Simulation summary

## Hg2Zn2SeSTe2 (space group #156), uniaxial strain ∥ [0001]: +3%
PBEsol results
a-axis lattice constant: 4.233 Å
unit-cell edge length c: 14.37 Å
density: 6.689 g/cm^3
average distance from each atom to its closest neighbor: 2.516 Å
shortest Se–neighbor distance in the first coordination shell: 2.461 Å
maximum first-shell Se–neighbour separation r_max: 2.672 Å

## Sc2LuAlO6 (space group #187), under uniaxial strain of +3% in the [0001] direction, other dimensions fixed
PBEsol results
strain energy per atom: 7.693 meV per atom
longitudinal stress in uniaxial tension (+) or compression (−): 7.216 GPa

## BeAl (space group #187), under an applied pressure of 8 GPa
PBE results
V/N: 11.9 Å³ per atom

## Ta3Ga (space group Pm-3n)
MS2 results
formation energy from the elements: -0.12 eV per atom